First-principles data

Task: estimate the r2SCAN-D4//ωB97X-D3(BJ) result for the polar dissociation of an isolated ScH2(OH) molecule to ScH(OH)⁺ and H⁻ by electron impact (remark: not checked against measurements).
Answer: thermochemical threshold at 0 K 8.53 eV

Task: estimate the ωB97M-V//ωB97X-D3(BJ) result for the gas-phase dissociative ionization e⁻ + SnCl3(OMe) → SnCl3⁺ + OCH3 + 2 e⁻ (remark: not checked against measurements).
Answer: thermochemical threshold at 0 K 11.68 eV

Task: estimate the B2GP-PLYP-D3(BJ)//ωB97X-D3(BJ) result for dissociative electron attachment to gas-phase RhBr4 yielding RhBr3⁻ + Br (remark: not checked against measurements; a ground state's spin is unsure).
Answer: thermochemical threshold at 0 K -1.94 eV

Task: estimate the PBE0-D3(BJ)//ωB97X-D3(BJ) result for the gas-phase dissociative electron attachment e⁻ + AlMe2(Me-amd) → AlMe2⁻ + Me-amd (Me-amd: N,N'-dimethylacetamidinato) (remark: not checked against measurements).
Answer: thermochemical threshold at 0 K 4.18 eV

Q: What does CCSD(T)//ωB97X-D3(BJ) give for the polar dissociation of an isolated WO2F2 molecule to WO2F⁺ and F⁻ by electron impact (remark: not checked against measurements)?
A: The thermochemical threshold at 0 K is 12.39 eV.

Q: What does ωB97M-V//ωB97X-D3(BJ) give for the gas-phase dissociative ionization e⁻ + VCl3I → VCl3 + I⁺ + 2 e⁻ (remark: not checked against measurements; unsure, as CCSD(T) disagrees; includes a large, rough spin-orbit shift)?
A: The thermochemical threshold at 0 K is 11.68 eV.

Task: estimate the B2GP-PLYP-D3(BJ)//ωB97X-D3(BJ) result for the gas-phase ion-pair formation e⁻ + AlCl2(hfac) → AlCl2⁺ + hfac⁻ + e⁻ (hfac: hexafluoroacetylacetonato) (remark: not checked against measurements).
Answer: thermochemical threshold at 0 K 9.71 eV

Task: estimate the ωB97M-V//ωB97X-D3(BJ) result for the gas-phase dipolar dissociation e⁻ + SnF → Sn⁺ + F⁻ + e⁻ (remark: not checked against measurements).
Answer: thermochemical threshold at 0 K 8.63 eV

Task: estimate the PBE0-D3(BJ)//ωB97X-D3(BJ) result for electron-impact dissociative attachment of WH5 gas forming WH4 and H⁻ (remark: not checked against measurements).
Answer: thermochemical threshold at 0 K 1.69 eV

Task: estimate the CCSD(T)//ωB97X-D3(BJ) result for the gas-phase dissociative electron attachment e⁻ + AlCl3(SMe2) → AlCl2(SMe2)⁻ (as loosely held pieces) + Cl (remark: not checked against measurements).
Answer: thermochemical threshold at 0 K 3.53 eV

Task: estimate the PBE0-D3(BJ)//ωB97X-D3(BJ) result for the gas-phase dissociative electron attachment e⁻ + TiCp(OH) → TiCp + OH⁻ (remark: not checked against measurements; a ground state's spin is unsure).
Answer: thermochemical threshold at 0 K 3.78 eV

Task: estimate the r2SCAN-D4//ωB97X-D3(BJ) result for dissociative attachment of a free electron to an isolated PtH molecule to form Pt⁻ and H (remark: not checked against measurements).
Answer: thermochemical threshold at 0 K 1.45 eV

Task: estimate the r2SCAN-D4//ωB97X-D3(BJ) result for the gas-phase dissociative ionization e⁻ + SnMe(NH2) → SnMe + NH2⁺ + 2 e⁻ (remark: not checked against measurements).
Answer: thermochemical threshold at 0 K 14.20 eV

Q: What does r2SCAN-D4//ωB97X-D3(BJ) give for the gas-phase dissociative ionization e⁻ + AlMe2(OSiH3) → AlMe2 + SiH3O⁺ (rearranged) + 2 e⁻ (remark: not checked against measurements)?
A: The thermochemical threshold at 0 K is 12.03 eV.

Task: estimate the CCSD(T)//ωB97X-D3(BJ) result for the gas-phase dissociative ionization e⁻ + Hf(OEt)2 → Hf(OEt)⁺ + OEt + 2 e⁻ (remark: not checked against measurements; spin-contaminated; a structure keeps a stray imaginary mode).
Answer: thermochemical threshold at 0 K 11.33 eV

Q: What does PBE0-D3(BJ)//ωB97X-D3(BJ) give for the gas-phase dissociative ionization e⁻ + CoCl2(NHMe2) → CoCl(NHMe2) + Cl⁺ + 2 e⁻ (remark: not checked against measurements)?
A: The thermochemical threshold at 0 K is 16.81 eV.

Q: What does ωB97M-V//ωB97X-D3(BJ) give for the gas-phase dissociative ionization e⁻ + GeMeEt → GeEt + CH3⁺ + 2 e⁻ (remark: not checked against measurements)?
A: The thermochemical threshold at 0 K is 12.47 eV.

Task: estimate the B2GP-PLYP-D3(BJ)//ωB97X-D3(BJ) result for the gas-phase dissociative electron attachment e⁻ + InF3(SMe2) → InF2(SMe2)⁻ + F (remark: not checked against measurements).
Answer: thermochemical threshold at 0 K 2.05 eV

Q: What does ωB97M-V//ωB97X-D3(BJ) give for dissociative ionization of gaseous GaBr3(C2H4) into GaBr2(C2H4) + Br⁺ + 2 e⁻ by electron impact (remark: not checked against measurements)?
A: The thermochemical threshold at 0 K is 15.17 eV.

Task: estimate the CCSD(T)//ωB97X-D3(BJ) result for dissociative electron attachment to gas-phase GaClBr yielding GaCl⁻ + Br (remark: not checked against measurements).
Answer: thermochemical threshold at 0 K 1.23 eV

Q: What does B2GP-PLYP-D3(BJ)//ωB97X-D3(BJ) give for dissociative ionization of gaseous NI2 into NI + I⁺ + 2 e⁻ by electron impact (remark: not checked against measurements)?
A: The thermochemical threshold at 0 K is 11.54 eV.

Task: estimate the r2SCAN-D4//ωB97X-D3(BJ) result for the gas-phase dissociative electron attachment e⁻ + MoOCl(NMe2) → MoOCl + NMe2⁻ (remark: not checked against measurements; a ground state's spin is unsure).
Answer: thermochemical threshold at 0 K 2.85 eV

Q: What does CCSD(T)//ωB97X-D3(BJ) give for the gas-phase dissociative electron attachment e⁻ + MoF5(OH) → MoF4(OH)⁻ + F (remark: not checked against measurements; some of this molecule's thresholds have a large triples correction)?
A: The thermochemical threshold at 0 K is 0.47 eV.

Task: estimate the B2GP-PLYP-D3(BJ)//ωB97X-D3(BJ) result for the gas-phase dissociative electron attachment e⁻ + CrO2Me2 → CrO2Me + CH3⁻ (remark: not checked against measurements; the double hybrid and the other functionals disagree; spin-contaminated).
Answer: thermochemical threshold at 0 K 4.55 eV

Q: What does ωB97M-V//ωB97X-D3(BJ) give for the gas-phase dissociative electron attachment e⁻ + Cu(dmap) → Cu⁻ + dmap (dmap: 1-dimethylamino-2-propoxo) (remark: not checked against measurements)?
A: The thermochemical threshold at 0 K is 2.03 eV.

Q: What does ωB97M-V//ωB97X-D3(BJ) give for dissociative electron attachment to gas-phase RuI(CO)4 yielding Ru(CO)4⁻ + I (remark: not checked against measurements)?
A: The thermochemical threshold at 0 K is 0.25 eV.

Q: What does ωB97M-V//ωB97X-D3(BJ) give for the gas-phase dissociative electron attachment e⁻ + PtHMe3 → PtHMe2 + CH3⁻ (remark: not checked against measurements)?
A: The thermochemical threshold at 0 K is 1.73 eV.

Task: estimate the r2SCAN-D4//ωB97X-D3(BJ) result for electron-impact dissociative attachment of WH2F3 gas forming WH2F2 and F⁻ (remark: not checked against measurements; a ground state's spin is unsure).
Answer: thermochemical threshold at 0 K 1.64 eV

Task: estimate the r2SCAN-D4//ωB97X-D3(BJ) result for dissociative electron attachment to gas-phase SiFCl yielding SiCl⁻ + F (remark: not checked against measurements).
Answer: thermochemical threshold at 0 K 4.88 eV

Q: What does r2SCAN-D4//ωB97X-D3(BJ) give for FCO⁺ formation from gas-phase HCOF (e⁻ + HCOF → FCO⁺ + H + 2e⁻) (remark: not checked against measurements)?
A: The thermochemical threshold at 0 K is 13.62 eV.

Q: What does CCSD(T)//ωB97X-D3(BJ) give for the gas-phase ion-pair formation e⁻ + InMeBr2 → InMeBr⁺ + Br⁻ + e⁻ (remark: not checked against measurements)?
A: The thermochemical threshold at 0 K is 7.00 eV.

Q: What does r2SCAN-D4//ωB97X-D3(BJ) give for dissociative ionization of gaseous SOCl2 into SCl2 + O⁺ + 2 e⁻ by electron impact (remark: not checked against measurements)?
A: The thermochemical threshold at 0 K is 18.37 eV.